Crystal  Space group  Case  Theory  E_surf [J/m2]
Au4Ga2Na  P21/c, #14  (100) facet  r2SCAN+rVV10  0.93